Task: estimate the ωB97X-D3(BJ) result for gaseous Te2⁺ (doublet, cation of: ditellurium).
Answer: Te-Te distance 2.433 Å

Task: estimate the ωB97X-D3(BJ) result for gaseous Te2⁻ (doublet, anion of: ditellurium).
Answer: Te-Te distance 2.602 Å